Computed values

Formula & Space group & Theory & Remark & Maximum atomic magnetic moment μ$_{max}$ [Bohr magnetons] & μ$_{0M}$ [T] & Absolute spin polarisation at the Fermi level [%] & Ferromagnetic stabilization energy relative to the lowest competing magnetic order [meV per magnetic atom] \\
\hline
tetragonal Ir$_{2}$O$_{6}$Si & #93 & r2SCAN & the magnetic order is undecided & 0.16 & 0.03 & 13 & 1 \\